C₃N₃Ru₂Ti₄ [Pm, monoclinic]
functional: PET-MAD-S 1.6 (machine-learned potential)
Voigt–Reuss–Hill shear modulus: 122.6 GPa
E_Hill: 315.5 GPa
highest Γ-point phonon frequency of the simulation cell: 715.5 1/cm
polycrystalline Poisson's ratio ν (Hill average): 0.286
longitudinal sound speed in the polycrystalline material: 7.941 km/s
polycrystalline shear wave velocity: 4.345 km/s

Li₂PSbZn₂ [P4̄m2, tetragonal]
functional: PET-MAD-S 1.6 (machine-learned potential)
Voigt–Reuss–Hill shear modulus: 40.01 GPa
E_Hill: 95.80 GPa
ΔH_mix relative to LiZnP (F4̄3m) and LiZnSb (F4̄3m): 42.30 meV atom⁻¹
polycrystalline Poisson's ratio ν (Hill average): 0.197
longitudinal sound speed in the polycrystalline material: 4.844 km/s
polycrystalline shear wave velocity: 2.975 km/s

Ge₂O₅Zn [Cmcm, orthorhombic]
functional: SevenNet-l3i5 (machine-learned potential)
Voigt–Reuss–Hill shear modulus: 60.69 GPa
E_Hill: 162.3 GPa
highest Γ-point phonon frequency of the simulation cell: 802.5 1/cm
polycrystalline Poisson's ratio ν (Hill average): 0.337
longitudinal sound speed in the polycrystalline material: 6.770 km/s
polycrystalline shear wave velocity: 3.356 km/s

GaInSe₂ [P3̄m1, trigonal]
functional: MACE-MPA-0+D3(BJ) (machine-learned potential)
Voigt–Reuss–Hill shear modulus: 18.14 GPa
E_Hill: 46.04 GPa
single-crystal elastic constant C11: 76.96 GPa
single-crystal elastic constant C12: 27.22 GPa
single-crystal elastic constant C13: 11.95 GPa
single-crystal elastic constant C33: 52.49 GPa

NbO₈TaY₂ [C2, monoclinic]
functional: SevenNet-0 (machine-learned potential)
Voigt–Reuss–Hill shear modulus: 58.63 GPa
E_Hill: 154.0 GPa
polycrystalline Poisson's ratio ν (Hill average): 0.314
longitudinal sound speed in the polycrystalline material: 5.850 km/s
polycrystalline shear wave velocity: 3.048 km/s
Debye temperature derived from elastic moduli: 435.1 K

Ca₃O₁₂SrW₂Zn₂ [P1, triclinic]
functional: PET-OMAD-S (machine-learned potential)
Voigt–Reuss–Hill shear modulus: 59.47 GPa
E_Hill: 157.2 GPa
highest Γ-point phonon frequency of the simulation cell: 807.0 1/cm
ΔH_mix relative to Sr₂ZnWO₆ (P21/c) and Ca₂ZnWO₆ (P21/c): 7.388 meV atom⁻¹

MgGa2SnN4 [Pm]
functional: DFT-PBEsol
Voigt–Reuss–Hill shear modulus: 76.89 GPa
E_Hill: 197.4 GPa

K₃RbS₄Se [R3m, rhombohedral]
functional: MACE-MPA-0 (machine-learned potential)
Voigt–Reuss–Hill shear modulus: 6.57 GPa
E_Hill: 17.14 GPa
highest Γ-point phonon frequency of the simulation cell: 293.0 1/cm
ΔH_mix relative to Rb₄SeS₄ (P4̄3m) and K₄SeS₄ (P4̄3m): 2.424 meV atom⁻¹
polycrystalline Poisson's ratio ν (Hill average): 0.304
longitudinal sound speed in the polycrystalline material: 3.191 km/s

Ge₃PbSi₂Sn₆ [C2, monoclinic]
functional: PET-OMat-S (machine-learned potential)
Voigt–Reuss–Hill shear modulus: 26.22 GPa
E_Hill: 65.24 GPa
highest Γ-point phonon frequency of the simulation cell: 312.1 1/cm
ΔH_mix relative to Sn₂GeSi (P4̄m2) and Sn₂GePb (P4̄m2): 7.117 meV atom⁻¹

Ba₄HfO₁₂Sn₂Zr [I4/mmm, tetragonal]
functional: SevenNet-0 (machine-learned potential)
Voigt–Reuss–Hill shear modulus: 87.67 GPa
E_Hill: 219.3 GPa
highest Γ-point phonon frequency of the simulation cell: 768.8 1/cm

BiSbSe₂Te [R3m, rhombohedral]
functional: PET-OMat-S+D3(BJ) (machine-learned potential)
Voigt–Reuss–Hill shear modulus: 16.69 GPa
E_Hill: 42.47 GPa
single-crystal elastic constant C11: 65.17 GPa
single-crystal elastic constant C12: 20.30 GPa
single-crystal elastic constant C13: 22.60 GPa
single-crystal elastic constant C33: 32.85 GPa

Ce2SnSiO8 [I-4m2]
functional: SevenNet-l3i5 (machine-learned potential)
Voigt–Reuss–Hill shear modulus: 37.15 GPa
E_Hill: 102.2 GPa
highest Γ-point phonon frequency of the simulation cell: 814.5 1/cm
ΔH_mix relative to CeSiO₄ (I41/amd) and CeSnO₄ (I41/amd): 22.83 meV atom⁻¹